Calculated properties

orthorhombic Ru2Si (Pnma, no. 62) by r2SCAN → bulk modulus K 281 GPa
cubic Hg3Ge17 (Fd-3m, no. 227) by r2SCAN+rVV10 → bulk modulus K 67 GPa
ThPt3Be2 (P6/mmm) by PBEsol → bulk modulus K 190 GPa
hexagonal MoReB4 (P-6m2, no. 187) by r2SCAN → bulk modulus K 324 GPa
rhombohedral LuScO3 (lutetium scandate) (R-3, no. 148) by r2SCAN → bulk modulus K 176 GPa
hexagonal Ti16Ga7C8Br (P-6m2, no. 187) by r2SCAN → bulk modulus K 145 GPa
KFe10Ge4As (P4/m) by r2SCAN → bulk modulus K 94 GPa
Ni2TiAl (Fm-3m) by r2SCAN → bulk modulus K 181 GPa
hexagonal ZrNi6In2Ga4 (P6/mmm, no. 191) by r2SCAN+rVV10 → bulk modulus K 154 GPa
orthorhombic YRhMoO6 (Pna2_1, no. 33) by r2SCAN → bulk modulus K 176 GPa
orthorhombic Ho3Cu3AlSi2 (Pnma, no. 62) by r2SCAN → bulk modulus K 94 GPa
monoclinic NaSr2CoN3 (P2_1/m, no. 11) by r2SCAN → bulk modulus K 50 GPa
orthorhombic HfTiSi3Se (Cmcm, no. 63) by r2SCAN → bulk modulus K 63 GPa
RbK2BiSe3 (P213) by r2SCAN+rVV10 → bulk modulus K 17 GPa
tetragonal CsBaSrLaMg8Al8N16 (I-4, no. 82) by r2SCAN → bulk modulus K 133 GPa
trigonal Ni2SbTe (P-3m1, no. 164) by r2SCAN → bulk modulus K 35 GPa